Computed values

otherwise H-terminated Si(110), reaction AsH3(g) → AsH2* + H* (dissociative adsorption) at two bonded surface atoms (bare Si and bare Si), cell cross-section 1.25 nm² parallel to the surface / transition-state theory on HSE06-D3(BJ)//r2SCAN+rVV10 with a CCSD(T) cluster correction (remark: r2SCAN+rVV10 missed its lab check on barriers) / log10 of the rate in s⁻¹ per unoccupied site for gas-phase reactant at 1 Torr crossing the barrier at 400 °C: 3.7 / log10 of the rate in s⁻¹ per unoccupied site for gas-phase reactant at 1 Torr crossing the barrier at 600 °C: 3.5 / log10 of the rate in s⁻¹ per unoccupied site for gas-phase reactant at 1 Torr crossing the barrier at 800 °C: 3.4 / log10 of the rate in s⁻¹ per unoccupied site for gas-phase reactant at 1 Torr crossing the barrier at 1000 °C: 3.4 / lg(k/s⁻¹), adsorbed state → TS, at 400 °C: 8.8 / lg(k/s⁻¹), adsorbed state → TS, at 600 °C: 9.8